WMoRh4 (C2/m) by r2SCAN meta-GGA -> worst-axis ρ0λ 12.2 ×10⁻¹⁶ Ω m²
CaCo5Si3 (Cmcm) by r2SCAN meta-GGA -> worst-axis ρ0λ 32.5 ×10⁻¹⁶ Ω m², transport spin polarization 36 %
Ta2VB6 (tantalum vanadium boride) (P6/mmm, no. 191) by r2SCAN meta-GGA -> worst-axis ρ0λ 11.1 ×10⁻¹⁶ Ω m², transport spin polarization -35 %
Zr3TiSb2 (zirconium titanium antimonide) (Immm, no. 71) by r2SCAN meta-GGA -> worst-axis ρ0λ 39.1 ×10⁻¹⁶ Ω m²
Cs2Pu2F7 (Cmmm) by r2SCAN+U -> worst-axis ρ0λ 281 ×10⁻¹⁶ Ω m², transport spin polarization 68 %
Sc-Mg-In compound Sc3Mg2In (P-3m1, no. 164) by r2SCAN meta-GGA -> worst-axis ρ0λ 21.7 ×10⁻¹⁶ Ω m²
Mg-Nb-Rh compound Mg4NbRh5 (P4/mmm, no. 123) by r2SCAN meta-GGA -> worst-axis ρ0λ 22.6 ×10⁻¹⁶ Ω m²
Hf2ZrFe2Pd2As4 (Pm, no. 6) by r2SCAN meta-GGA -> worst-axis ρ0λ 161 ×10⁻¹⁶ Ω m², transport spin polarization -26 %